Calculated properties

BLYP predicts that hafnium silicate (010) [#65] (12.9 Å slab) has an ionization energy of 6.95 eV.
PBE+D3(BJ) predicts that neutral hydrogen at an interstitial site in 2H-tungsten diselenide [#194] (periodic cell with 24 atoms) has a largest shift of a host atom of 0.088 Å.
DFT-PBEsol gives a neutral aluminum-on-zirconium antisite (site 3 of 3) in zirconium aluminum oxide Zr10Al6O [#162] (periodic cell with 34 atoms) a density of states within about 0.4 eV of the Fermi level of 0.822 states/eV per atom.
DFT (r2SCAN) predicts that the (11-20) surface of Ag-Cu-Al compound AgCuAl3 [#156] (6.3 Å slab) has a work function of 4.58 eV.